Simulation summary

Task: estimate the DFT-r2SCAN result for substitutional silicon on the carbon site in ScYCS (R3m) (sublattice concentration 1/13).
Answer: unit cell dimension a 3.619 Å, unit-cell edge length c 18.47 Å, average nearest-neighbor distance at the 6-coordinate dopant site 2.642 Å and relative variation of the volume per atom 1.931 %

Task: estimate the DFT (LDA) result for Al5RhZr (P4/mmm).
Answer: density of states N(E) averaged over approximately EF ± 0.4 eV 0.332 states/eV per atom